Computed values

formula & space group & case & theory & result & experiment \\
\hline
In₅BSb₆ & C222 & - & HSE06 & theoretical bandgap energy 0.27 eV & - \\
Sc₂Rh₄ZnIn & R3̄m & - & PET-OMat-S (machine-learned potential) & lowest zone-centre optic mode frequency (negative when imaginary) 99.31 cm-1 & - \\
ZrMnGe & I4/mmm & - & r²SCAN & crystal density 6.892 g/cm³; ⟨d_NN⟩ 2.700 Å; a-axis length 3.851 Å; lattice constant c 14.22 Å; mean distance d_avg of the 8 nearest atoms from the Mn site 2.687 Å & - \\
Zr₅IrIn₄ & P4/mmm & - & PET-OMat-S (machine-learned potential) & G_H 39.77 GPa; Hill-averaged Young's modulus 105.5 GPa; C11 147.3 GPa; C12 66.81 GPa; C13 90.05 GPa; C33 121.0 GPa & - \\
AgZnTe2 & I-42d & +3% uniaxial strain along [110], other dimensions held & r²SCAN & density of states within about 0.2 eV of the Fermi energy 0.672 states/eV per atom; ΔE vs. the undeformed cell 5.249 meV atom⁻¹; tension-positive uniaxial stress 1.954 GPa & - \\
B2 MgY & Pm-3m & - & HSE06 & density of states within about 0.2 eV of the Fermi energy 0.967 states/eV per atom; average electron speed at the Fermi level 3.870 10⁵ m/s; G_H 27.57 GPa; Hill-averaged Young's modulus 68.46 GPa; C11 60.76 GPa; C12 35.87 GPa & shear modulus = 26.8 GPa (Voigt average from measured stiffnesses), C11 = 53.3 GPa, C12 = 36.4 GPa \\
δ-Al₃Ni₂ & - & - & HSE06 & density of states within about 0.2 eV of the Fermi energy 0.207 states/eV per atom & - \\
Zn₇Cu & Fmmm & - & MACE-MPA-0 (machine-learned potential) & formation energy from the elements -0.02 eV per atom & - \\